Simulation summary

Sr3MgGe2O8 (P-3m1) by r2SCAN + SOC -> Eg (r2SCAN+SOC) 4.65 eV